With r²SCAN+D3(BJ), we obtain for I on the Te site in HfSiTe [P4/nmm] (1 of 8 replaced) a density of states within about 0.4 eV of the Fermi energy of 0.222 states/eV per atom.
With DFT (PBE), we obtain for a neutral vacancy on the Ru sublattice in RuMnBe₄ [P6₃mc] (36-atom simulation cell) a density of states within about 0.4 eV of the Fermi energy of 0.385 states/eV per atom, a spin polarization ratio near the Fermi energy of 26.30 %, a net μ_spin per cell of 16.71 μB and a largest single-site spin moment (m_max) of 2.893 μB.
Calculations on Cu₄ZnCaO₆ [Pmm2] with LDA+U yield a density of states within about 0.4 eV of the Fermi energy of 0.302 states/eV per atom and a formation energy referenced to the Pmmn phases of CaCu₂O₃ and ZnCu₂O₃ of -1.692 meV/atom.
Calculations on Zr₂HfN₃ [P-3m1] with BLYP yield a density of states within about 0.4 eV of the Fermi energy of 0.330 states/eV per atom.
With rev-vdW-DF2+U, we obtain for Ge on the Ni site in 3R-NiAgO₂ [R-3m] (x_Ge = 25%) a density of states within about 0.4 eV of the Fermi energy of 0.319 states/eV per atom, a spin polarization ratio near the Fermi energy of 78.10 %, a net μ_spin per cell of 3.994 μB and a largest single-site spin moment (m_max) of 1.583 μB.
With DFT-LDA, we obtain for N on the S site in Zr₂CS MAX phase (x_N = 12.5%) (remark: doubtful: the average over energy may be far from the value at the Fermi level itself, and can even change the other way) a density of states within about 0.4 eV of the Fermi energy of 0.221 states/eV per atom.
With DFT (PBE), we obtain for AuPt₃Sr₄As₄ [Pmm2] (remark: doubtful) a density of states within about 0.4 eV of the Fermi energy of 0.436 states/eV per atom.
Calculations on a neutral P vacancy in LiFeP [P4/nmm] (24-atom cell) with DFT-LDA yield a density of states within about 0.4 eV of the Fermi energy of 0.571 states/eV per atom, a spin polarization ratio near the Fermi energy of -29.92 %, a net μ_spin per cell of 5.091 μB and a largest single-site spin moment (m_max) of 1.263 μB.